{"formula": "CHNC(CH3)NC* dissociation into CH3C(N)NC* and CH* on the Al/Co-terminated CoAl(110) surface", "xc": "harmonic transition-state theory on optB88-vdW//rev-vdW-DF2", "remark": "the same calculation in rev-vdW-DF2 missed its lab check on barriers", "log10 of the rate constant of the forward reaction in s⁻¹ at 200 °C": 3.1, "log10 of the rate constant of the forward reaction in s⁻¹ at 300 °C": 4.7, "log10 of the rate constant of the forward reaction in s⁻¹ at 400 °C": 5.9}
{"formula": "amorphous In-Ga-Zn oxide (In:Ga:Zn = 5:1:3)", "case": "Zn atom (bonded to 4 O; 2.90 Å from the defect) at an O vacancy (charge +2; the missing O was bonded to 3 In; nearest metals In at 2.3 Å, In at 2.6 Å, In at 2.6 Å, Zn at 2.9 Å and In at 2.9 Å)", "xc": "LAK on r2SCAN geometries", "remark": "such values missed their lab check; a learned potential made the glass", "⁶⁷Zn NMR quadrupolar coupling parameter C_Q [MHz]": 42.4}
{"formula": "rearranged form of amorphous Si3N4 with NH2 and NH", "case": "one impact of a neutral 25 eV Ar atom, incident along the normal, on a line that passes 1.12 Å from N 4.2 Å below the top and 0.41 Å from Si 5.2 Å below the top, slab at 0 K, depths below the host's highest atom, negative above it", "xc": "r2SCAN molecular dynamics", "remark": "the total energy wasn't well conserved; one trajectory, not a mean; a learned potential made the glass", "projectile's kinetic energy 37.5 fs into the simulation [eV]": 17.81, "projectile's kinetic energy 41.9 fs into the simulation [eV]": 13.27, "projectile's kinetic energy 71.9 fs into the simulation [eV]": 3.21, "projectile's kinetic energy 127.4 fs into the simulation [eV]": 1.95, "projectile's kinetic energy 184.4 fs into the simulation [eV]": 2.96, "projectile's kinetic energy 233.9 fs into the simulation [eV]": 3.28}
{"formula": "non-crystalline SiO2 with 4.1 surface OH groups per square nanometer", "case": "reaction O-H* + HfCp(NMe2)3 → O-Hf(C5H5)(NMe2)2* + HNMe2 (HfCp(NMe2)3 = (cyclopentadienyl)tris(dimethylamido)hafnium) at a full inhibitor layer of HCOOH (bound by HCOOH + OH* → CHO2* + H2O; 4.1 per nm²), less one molecule per cell,, surface cell area 1.45 nm²", "xc": "ωB97M-V//r2SCAN+rVV10", "remark": "not checked against measurements; one patch of a glass that a learned potential made; other bonds change too; the slab has a lower form", "reaction energy to the adsorbed products, relative to the separated reactants [eV]": -2.11, "reaction energy to the fully separated products, referenced to the separated reactants [eV]": -1.64}
{"formula": "NH2N adsorbed on the Mo/N-terminated (001) surface of β-Mo2N", "xc": "optB88-vdW//rev-vdW-DF2", "remark": "the same calculation in rev-vdW-DF2 missed its lab check", "E_form using NH3 gas and H2 gas as references [eV]": 0.23}
{"formula": "SiO adsorbed on Si-terminated CoSi2(111)", "xc": "detailed balance with unit sticking on r2SCAN+rVV10//rev-vdW-DF2", "remark": "the same calculation in rev-vdW-DF2 missed its lab check on binding energies", "desorption rate constant at 200 °C, log10(k/s⁻¹)": -13.0, "desorption rate constant at 300 °C, log10(k/s⁻¹)": -7.8, "desorption rate constant at 400 °C, log10(k/s⁻¹)": -4.3}
{"formula": "tetragonal CaAg2Ge2", "sg": "I4/mmm", "xc": "r2SCAN + Boltzmann transport", "remark": "this method missed its lab check", "phonon-limited electrical resistivity along a at 295 K [μΩ·cm]": 14.1, "c-axis phonon-limited resistivity at 295 K [μΩ·cm]": 8.27, "direction-averaged phonon-limited resistivity at 295 K [μΩ·cm]": 11.4}
{"formula": "Si-site C near the boundary between SiO2 and polar-face 4H-SiC", "case": "Si-face (0001) 4H-SiC under study at interface 1 with SiO2, defect depth 0.8 Å in the 4H-SiC", "xc": "DFT-HSE06", "remark": "one site in one model; a metastable level; includes a wider rearrangement of the stack; its depth differs with its charge; this method missed its lab check", "(+2/+1) charge transition level above the VBM of 4H-SiC [eV]": 0.84, "(+1/0) charge transition level above the VBM of 4H-SiC [eV]": 0.16}
{"formula": "P21/c HfO2 with 6.25% of the cations replaced by Sc, charge-balanced by O vacancies at 1.56% site concentration", "case": "epitaxially strained to the (111) plane of the polar phase at -1% biaxial strain, in its own lowest-energy orientation, single Hf30Sc2O63 SQS", "xc": "DFT (LDA)", "remark": "not checked against measurements; the monoclinic phase is strongly distorted", "mean static k value at fixed strain": 21.1, "static out-of-plane κ at fixed strain, long axis ≈55° and twofold axis ≈55° from the film normal, normal within its acute angle": 20.4, "mean high-frequency relative permittivity": 4.94, "smallest eigenvalue of the static εr tensor at zero strain change": 15.5, "median principal value of the static relative permittivity tensor, constant strain": 20.3, "greatest principal value of the static relative permittivity tensor at zero strain change": 27.5}
{"formula": "anatase TiO2", "sg": "I41/amd", "case": "Cu on Ti's site, charge +1, spin 2, about Cs symmetry, nucleus: O with 2 Ti at 1.92 Å and 1 Cu at 1.96 Å, 1.96 Å from the atom with the most spin", "xc": "DD-PBE0 on HSE06 geometries", "remark": "a lower, rearranged state exists; the sign means little, as η is near 1", "electric quadrupole interaction constant eQV_zz/h of O-17 [MHz]": -4.12}
{"formula": "Ga3≡N• dangling bond near the HfO2/GaN(0001) interface", "case": "HfO2/GaN interface 2, nitrogen-polar (000-1) orientation of the GaN, 1.3 Å into the GaN", "xc": "DFT-r2SCAN", "remark": "one site in one model; a metastable level in HSE06; the defect moves or rebonds away from this site; the same calculation in HSE06 failed its lab check on Si and SiC", "Fermi level position above the GaN VBM where the stable charge state changes between +1 and 0 [eV]": 0.75}
{"formula": "cubic Ge", "sg": "Fd-3m", "case": "Hf_Ge at the (111) extrinsic stacking fault, q = 0, with respect to the same defect in the bulk", "xc": "HSE06 on r2SCAN geometries (VASP)", "remark": "not checked against measurements", "site energy at 1.2 Å from the fault center (cubic stacking) [eV]": -0.085, "site energy at 2.0 Å from the fault center (hexagonal stacking) [eV]": -0.116, "site energy at 4.5 Å from the fault center (hexagonal stacking) [eV]": -0.128}
{"formula": "tetragonal W5Si3", "sg": "I4/mcm", "case": "interstitial O", "xc": "RPBE + defect scattering theory", "remark": "not checked against measurements; spin-orbit coupling would change it", "average residual resistivity per at.% over crystal directions, dilute limit [μΩ cm per at.%]": 25.9}
{"formula": "a-InGaZnO (In:Ga:Zn = 2:1:2)", "case": "Zn atom (neighbours O at 1.91, 1.94 and 2.04 Å; nearest metal Ga at 3.01 Å; 1.86 Å from the defect) at an O vacancy (charge +1; the missing O was bonded to 1 In, 1 Ga and 1 Zn; nearest metals Ga at 1.8 Å, Zn at 1.9 Å, In at 2.4 Å, Zn at 3.3 Å and Zn at 3.4 Å)", "xc": "HSE06 on r2SCAN geometries", "remark": "a learned potential made the glass; this form is never the stable one in HSE06", "s-orbital spin population in the atom's PAW sphere [electrons]": 0.045, "p contribution to the atom's net spin in its projector augmented-wave (PAW) sphere [electrons]": 0.049, "d-orbital spin population in the atom's PAW sphere [electrons]": 0.007}
{"formula": "gas-phase reaction NbH(NMe2)4 → Nb(NMe2)3 + HNMe2", "xc": "transition-state theory on ωB97M(2)//PBE0-D3(BJ)", "remark": "not checked against measurements; the saddle lies below the separated products; the products need a change of spin", "decadic logarithm of k∞ in s⁻¹ at a temperature of 200 °C": -4.2, "decadic logarithm of k∞ in s⁻¹ at a temperature of 300 °C": -1.2, "decadic logarithm of k∞ in s⁻¹ at a temperature of 400 °C": 0.9}
{"formula": "pair of neutral As and Lu atoms in vacuum", "case": "lowest-lying electronic state obtained", "xc": "scalar-relativistic r2SCAN", "E(next) − E(lowest) for the electron configurations found at R = 0.35 Å [eV]": 0.61, "E(next) − E(lowest) for the electron configurations found at R = 0.6 Å [eV]": 0.10, "E(next) − E(lowest) for the electron configurations found at R = 0.7 Å [eV]": 0.84, "E(next) − E(lowest) for the electron configurations found at R = 0.8 Å [eV]": 0.73, "E(next) − E(lowest) for the electron configurations found at R = 0.9 Å [eV]": 0.54, "E(next) − E(lowest) for the electron configurations found at R = 1 Å [eV]": 0.40}
{"formula": "amorphous phosphosilicate with a 1:8 phosphorus-to-silicon atom ratio (represented by Si32P4O74)", "case": "reaction P-O + HCl → P-Cl + H-O of one molecule with one P-O bond, attack on the P of one PO4 unit, at a 1.58 Å bond selected for a low-lying product, leaving O shared by 1 P and 1 Si at an angle of 143°", "xc": "rev-vdW-DF2 on r2SCAN+rVV10 geometries", "remark": "barely checked against measurements; the glass is a bond-switching model; probably about 0.2 eV too low, to judge by coupled cluster on molecules", "energy of the transition state with respect to the separated reactants (free molecule and glass) [eV]": 2.42, "activation energy relative to the molecule's lowest-energy state next to the bond [eV]": 2.47}
{"formula": "reaction SnF(OH)3(g) + e⁻ → SnF(OH)2⁺(g) + OH⁻(g) + e⁻", "xc": "B2GP-PLYP-D3(BJ)//ωB97X-D3(BJ)", "remark": "not checked against measurements", "Eth (thermochemical, 0 K) [eV]": 10.63}
{"formula": "amorphous InGaO_x (In/Ga = 1/1)", "case": "O vacancy (charge +1; the missing O was bonded to 1 In and 2 Ga; nearest metals In at 1.5 Å, Ga at 1.8 Å, Ga at 3.5 Å, Ga at 3.5 Å and In at 3.5 Å)", "xc": "DFT-HSE06", "remark": "not checked against measurements; a learned potential made the glass", "relative energy referenced to the average of the two adjacent charge states (if positive, not stable at any Fermi level) [eV]": 0.82}
{"formula": "CH3CNHCH3* ⟶ CH3CNHCH2* + H* at the Ni-terminated (100) facet of δ-phase Ni2Si (lattice constants b < a < c)", "xc": "rev-vdW-DF2", "remark": "this method missed its lab check", "barrier height from the adsorbed reactant to the transition state [eV]": 0.71}
{"formula": "zinc-blende InP", "sg": "F-43m", "case": "Mg at the In position, net charge -1 e", "xc": "DFT-r2SCAN", "Mg off-centering distance d_off [Å]": 0.00}
{"formula": "reaction cyclo[CCCHCHCHCH]* → CHCHCHCCCH* on Si-terminated hexagonal MoSi2(10-11)", "xc": "r2SCAN+rVV10//rev-vdW-DF2", "remark": "not checked against measurements", "ΔEr (each adsorbed species calculated separately) [eV]": 0.76}
{"formula": "amorphous InGaZnO4 of low density (5.53 g/cm³)", "case": "O atom (bonded to 2 In, 1 Ga and 1 Zn; 3.39 Å from the defect) at an O vacancy holding one H (charge +1; as H on metal; the missing O was bonded to 2 In and 1 Ga; nearest metals In at 2.0 Å, In at 2.2 Å, Ga at 2.9 Å, Ga at 3.1 Å and Zn at 3.2 Å)", "xc": "LAK on r2SCAN geometries", "remark": "such values missed their lab check; a learned potential made the glass", "¹⁷O C_Q [MHz]": 2.81}
{"formula": "monoclinic Ba2PdP3", "sg": "P21/c", "case": "crystal structure from r²SCAN, cell edges a, b, c in order of increasing length", "xc": "DFT-HSE06", "remark": "without dispersion, so weakly bound layers or chains may lie too far apart", "average Fermi velocity [×10⁵ m/s]": 3.77}
{"formula": "gaseous TaO2I⁻", "case": "doublet, anion of: iododioxotantalum", "xc": "ωB97X-D3(BJ)", "harmonic frequency ω_1 (of 6 modes, lowest first) [cm⁻¹]": 76, "harmonic frequency ω_2 (of 6 modes, lowest first) [cm⁻¹]": 115, "harmonic frequency ω_3 (of 6 modes, lowest first) [cm⁻¹]": 172, "harmonic frequency ω_4 (of 6 modes, lowest first) [cm⁻¹]": 311, "harmonic frequency ω_5 (of 6 modes, lowest first) [cm⁻¹]": 893, "harmonic frequency ω_6 (of 6 modes, lowest first) [cm⁻¹]": 959}
{"formula": "gaseous Sc(vinyl)Cl2", "case": "name: dichloro(vinyl)scandium", "xc": "PBE0-D3(BJ)//ωB97X-D3(BJ)", "remark": "not checked against measurements", "vertical ionization potential [eV]": 10.10, "first adiabatic ionization energy (cation relaxes to a rearranged structure) [eV]": 8.93, "vertical first electron affinity [eV]": 0.89, "adiabatic EA (anion rearranges during geometry optimization) [eV]": 1.26, "VDE of the anion after isomerisation [eV]": 1.66}
{"formula": "adlayer of MoCp on Mo(110)", "case": "supercell area of 1.75 nm²", "xc": "rev-vdW-DF2", "remark": "not checked against measurements", "E_f per adsorbate at 0.6 nm⁻² (average, referenced to Mo(s), CH4(g) and H2(g)) [eV]": 4.98, "E_f per adsorbate at 1.7 nm⁻² (average, referenced to Mo(s), CH4(g) and H2(g)) [eV]": 4.37, "E_f per adsorbate at 2.9 nm⁻² (average, referenced to Mo(s), CH4(g) and H2(g)) [eV]": 4.50, "E_f per adsorbate at 3.4 nm⁻² (average, referenced to Mo(s), CH4(g) and H2(g)) [eV]": 4.51, "E_f per adsorbate at 4.0 nm⁻² (average, referenced to Mo(s), CH4(g) and H2(g)) [eV]": 4.59}
{"formula": "AlCl overlayer on Rh(111)", "case": "supercell area of 1.01 nm²", "xc": "optB88-vdW//rev-vdW-DF2", "remark": "not checked against measurements", "mean adsorption energy per adsorbate at 1.0 per nm² (negative values mean binding) [eV]": -3.29, "mean adsorption energy per adsorbate at 7.9 per nm² (negative values mean binding) [eV]": -3.55, "mean adsorption energy per adsorbate at 8.9 per nm² (negative values mean binding) [eV]": -3.40, "mean adsorption energy per adsorbate at 9.9 per nm² (negative values mean binding) [eV]": -3.23}
{"formula": "Hf0.5Zr0.5O2 + 3.12 at.% Ca (cation basis), orthorhombic Pbca, antipolar, with 1.56% of O sites empty to balance the dopant charge", "case": "epitaxially strained to the (111) plane of the polar phase at -1% biaxial strain, in its own lowest-energy orientation, single Zr16Hf15CaO63 SQS", "xc": "DFT-r2SCAN", "remark": "not checked against measurements", "shortest edge length of the pseudo-cubic unit cell [Å]": 5.022, "intermediate axis length of the pseudocubic unit cell [Å]": 5.085, "largest pseudocubic lattice parameter [Å]": 5.243}
{"formula": "tetragonal Hf3Al2", "sg": "P42/mnm", "xc": "rev-vdW-DF2", "heat of formation at 298 K from harmonic phonons [eV/atom]": -0.322}
{"formula": "third transition state in the aqueous cleavage of the Si-O bond of SiF3-OSiH3 (a cluster model of SiO2) by HF with H3PO4", "case": "3 further explicit waters, etchant at 1 mol/L, its parts already together, associative path; at this point: 2 H transfers", "xc": "ωB97M-V/SMD//B3LYP-D4", "WBI(Si–O_leaving)": 0.48, "IAO atomic charge at the Si centre [e]": 1.98, "IAO charge on the leaving O [e]": -0.91}
{"formula": "(0001) facet of LaF3", "case": "reaction LaI3* → La vacancy + LaI3(g) at a top La atom (originally bonded to 9 F), 1.33 nm² supercell", "xc": "RPBE//r2SCAN+rVV10", "remark": "not checked against measurements", "energy required for desorption of the etch product [eV]": 2.85}